DFT results

Task: estimate the LDA+SOC result for As2SSe2 (C2/m).
Answer: directional harmonic mean hole mass ⟨1/mh*⟩⁻¹ 0.423 m0